Simulation summary

Co3LaB4O12 in R32; SevenNet-0 (machine-learned potential); bulk modulus 92 GPa
bcc palladium; EAM (force field) (remark: doubtful: the cell is unstable against strain in DFT); bulk modulus 196 GPa [experiment: Pd (fcc, Fm-3m): bulk modulus = 184 GPa]
ordered Ge0.25Si0.75 in Cmcm; DFT-LDA; bulk modulus 91 GPa
SnSi11 in Cm; GFN1-xTB (tight binding); bulk modulus 82 GPa
cubic barium zirconate in Pm-3m, on the lattice of SrZrO3; MACE-MPA-0+D3(BJ) (machine-learned potential); bulk modulus 187 GPa
AlGaSrTe4 in I222; MACE-MPA-0 (machine-learned potential); bulk modulus 24 GPa
ScLa3N in Pm-3m; MACE-MPA-0 (machine-learned potential); bulk modulus 49 GPa
ordered Ge0.7Sn0.3 in Imm2; SevenNet-l3i5 (machine-learned potential); bulk modulus 54 GPa
TaAlCl8 in P2; PET-OMat-S+D3(BJ) (machine-learned potential); bulk modulus 7 GPa
Zr2MgN3I in P4/mmm; PET-OMAD-S (machine-learned potential); bulk modulus 110 GPa
HgZn2S2Se in Cm; Stillinger-Weber (force field); bulk modulus 75 GPa
Au (gold); optB88-vdW; bulk modulus 171 GPa [experiment: bulk modulus = 165 GPa (typical value)]
Al2YSc2N5 in C2/m; PET-MAD-S 1.6+D3(BJ) (machine-learned potential); bulk modulus 199 GPa
Al3SbAs2 in P3m1; PET-OMAD-S+D3(BJ) (machine-learned potential); bulk modulus 64 GPa
CuFe in P-6m2; EAM (force field); bulk modulus 134 GPa
Ga8P5As2Sb in R3m; PET-OMat-S (machine-learned potential); bulk modulus 64 GPa